Computed values

Q: What does r2SCAN+U give for MgMnSbO6 (space group P-31c)?
A: The mean on-site force constant Φ_ii of Mg is 101 N/m, the mean on-site force constant Φ_ii of Mn is 347 N/m, the mean on-site force constant Φ_ii of Sb is 397 N/m and the mean on-site force constant Φ_ii of O is 213 N/m.

Q: What does r2SCAN give for monoclinic CaGeSiO₅ (space group C2/c, #15)?
A: The mean on-site force constant Φ_ii of Ca is 148 N/m, the mean on-site force constant Φ_ii of Ge is 435 N/m, the mean on-site force constant Φ_ii of Si is 717 N/m and the mean on-site force constant Φ_ii of O is 303 N/m.

Q: What does r2SCAN give for defect chalcopyrite manganese gallium selenide?
A: The mean on-site force constant Φ_ii of Mn is 100 N/m, the mean on-site force constant Φ_ii of Ga is 154 N/m and the mean on-site force constant Φ_ii of Se is 126 N/m.

Task: estimate the r2SCAN+U result for corundum-type Nb₂Co₄O₉.
Answer: mean on-site force constant Φ_ii of Co 161 N/m, mean on-site force constant Φ_ii of Nb 474 N/m and mean on-site force constant Φ_ii of O 197 N/m

Q: What does r2SCAN+rVV10 give for monoclinic BaSnS₂ (barium tin sulfide) (space group Pm, #6)?
A: The mean on-site force constant Φ_ii of Ba is 80 N/m, the mean on-site force constant Φ_ii of Sn is 108 N/m and the mean on-site force constant Φ_ii of S is 81 N/m.

Task: estimate the r2SCAN result for Cu3NbTe2S2 (space group Cmm2).
Answer: mean on-site force constant Φ_ii of Cu 72 N/m, mean on-site force constant Φ_ii of Nb 348 N/m, mean on-site force constant Φ_ii of Te 137 N/m and mean on-site force constant Φ_ii of S 151 N/m

Q: What does r2SCAN give for Nb4Ni2N (space group Fd-3m)?
A: The mean on-site force constant Φ_ii of Nb is 226 N/m, the mean on-site force constant Φ_ii of Ni is 136 N/m and the mean on-site force constant Φ_ii of N is 252 N/m.

Task: estimate the r2SCAN result for cubic GeV₄Se₄S₄ (space group F4̄3m, #216).
Answer: mean on-site force constant Φ_ii of Ge 192 N/m, mean on-site force constant Φ_ii of V 182 N/m, mean on-site force constant Φ_ii of Se 128 N/m and mean on-site force constant Φ_ii of S 154 N/m